crystal  system  functional  remark  segregation energy from the film's middle (negative if favorable) [eV per Ba]
a free-standing (001) film of 6 cation layers cut from monoclinic (P21/c) Hf0.5Zr0.5O2  Hf and Zr in alternate planes, 2×1 cell, bare, doped with 1 Ba for Hf and 1 O vacancy per 53 Å² cell, dopants in the outermost cation layer at the face with the lower vacuum level before doping  r2SCAN on r2SCAN+rVV10 geometries  the same calculation in r2SCAN+rVV10 missed its lab check; includes a lasting rearrangement of the host  -3.302